DFT results

crystal & case & method & remark & O K-edge absorption cross section at the 1st of 3 peaks [Mb] & maximum cross-section σ$_{max}$ of O K-edge absorption peak 2 of 3 [Mb] & oxygen K-edge X-ray absorption cross section at peak 3 of 3 [Mb] \\
\hline
amorphous form of InGaZnO$_{4}$ & O atom (neighbours Zn at 1.92 Å (which has 4 O), In at 2.08 Å (5 O), In at 2.08 Å (5 O); 3.91 Å from the defect) at an O vacancy (charge 0; the missing O was bonded to 2 In and 2 Zn; nearest metals In at 1.4 Å, Zn at 1.8 Å, In at 2.4 Å, Zn at 2.8 Å and In at 3.8 Å), 1 eV line broadening, absolute energy scale set by the measured peak of ZnO & r2SCAN with a full core hole & not checked against measurements; a learned potential made the glass & 0.91 & 0.81 & 0.63 \\